ZrNb2CN2 [P-3m1, trigonal], Hf_Zr defect, sublattice concentration 1/4 by optB86b-vdW (remark: doubtful: it includes the strain energy of another functional's geometry) => ΔE_sub -0.07 eV
chalcopyrite copper aluminum ditelluride, Ni_Cu defect, sublattice concentration 1/8 by PBEsol (remark: doubtful) => ΔE_sub 0.61 eV
niobium tetratelluride [C2/c, monoclinic], Rh_Nb defect, sublattice concentration 1/6 by LDA (remark: doubtful: it includes the strain energy of another functional's geometry) => ΔE_sub 2.40 eV
Pt3Al [I4/mcm], Ge substituting for Pt (site 1 of 2), 1 in 24 by PET-OMat-S (machine-learned potential) => ΔE_sub 0.09 eV
NbW6Mo [Cmmm, orthorhombic], Cr_W defect (site 2 of 3), sublattice concentration 1/24 by PBEsol => ΔE_sub 0.42 eV
SnGe12Si3 [Pm, monoclinic], B_Ge defect (site 9 of 12), sublattice concentration 1/24 by LDA => ΔE_sub 0.86 eV
Ta2NbWSi8 [P2/m, monoclinic], Hf_Ta defect (site 2 of 2), sublattice concentration 1/8 by PBEsol => ΔE_sub 0.39 eV
La4P3Sb [Pmmm, orthorhombic], C_P defect (site 2 of 2), sublattice concentration 1/12 by r²SCAN => ΔE_sub 5.08 eV
Ni5Ge3 [P63/mcm], Si substituting for Ge, 1 in 12 by HSE06 => ΔE_sub -0.65 eV
PdBiS [P213], Br substituting for S, 1 in 8 by HSE06 => ΔE_sub 0.17 eV
Ti4MoBi [C2/m], Pb substituting for Bi, 1 in 6 by PBEsol => ΔE_sub 0.18 eV
SrP2 [P21/c, monoclinic], Sb_P defect (site 2 of 3), sublattice concentration 1/24 by HSE06 (remark: doubtful: it includes the strain energy of another functional's geometry) => ΔE_sub 0.66 eV
niobium monoxide [Pm-3m, cubic], F_O defect, sublattice concentration 1/12 by HSE06 => ΔE_sub 1.99 eV
strontium orthogermanate [P21/c, monoclinic], S_O defect (site 1 of 4), sublattice concentration 1/16 by LDA (remark: doubtful: it includes the strain energy of another functional's geometry) => ΔE_sub 3.17 eV
stannite CZTS, Hg_Zn defect, sublattice concentration 1/4 by BEEF-vdW (remark: doubtful: it includes the strain energy of another functional's geometry) => ΔE_sub 1.67 eV
MnPd6Bi [P4/mmm, tetragonal], Ni_Pd defect (next to 2 Bi, 2 Mn and 8 Pd), sublattice concentration 1/24 by MACE-MPA-0 (machine-learned potential) => ΔE_sub 0.65 eV
Ti6AuGa5 [Immm, orthorhombic], Sc_Ti defect (next to 2 Au, 6 Ga and 4 Ti), sublattice concentration 1/18 by PBEsol => ΔE_sub 0.03 eV
enargite-type copper selenophosphate, Fe_Cu defect (site 2 of 2), sublattice concentration 1/12 by SCAN+rVV10 (remark: doubtful: it includes the strain energy of another functional's geometry) => ΔE_sub 0.40 eV
MgMoPd6 [P4/mmm, tetragonal], Cu_Pd defect (next to 4 Mo and 8 Pd), sublattice concentration 1/24 by SevenNet-l3i5 (machine-learned potential) => ΔE_sub 0.16 eV
Sb3Se4 [R-3m, rhombohedral], S_Se defect (3-fold site), sublattice concentration 1/16 by rVV10 => ΔE_sub -0.10 eV
LiNbO3-type zinc metastannate, Pd_Zn defect, sublattice concentration 1/8 by r²SCAN => ΔE_sub 3.41 eV
carbon [R-3m, rhombohedral], P_C defect (site 1 of 2), sublattice concentration 1/64 by r²SCAN (remark: doubtful: it includes the strain energy of another functional's geometry) => ΔE_sub 3.29 eV
YScMn2CSi2 [Cm, monoclinic], Cu_Mn defect (site 1 of 2), sublattice concentration 1/8 by PET-OMat-S (machine-learned potential) => ΔE_sub 0.86 eV
SrAu2ZnGa [I-4m2, tetragonal], Cd_Ga defect, sublattice concentration 1/5 by OFR2 (remark: doubtful: it includes the strain energy of another functional's geometry) => ΔE_sub 0.30 eV